DFT results

the reaction NH3* + O* → NH2* + OH* on Rh(100)
functional: RPBE//rev-vdW-DF2
remark: the barrier may be too low, as DFT didn't follow the whole path
activation energy Ea (reference: reactants adsorbed separately): 0.50 eV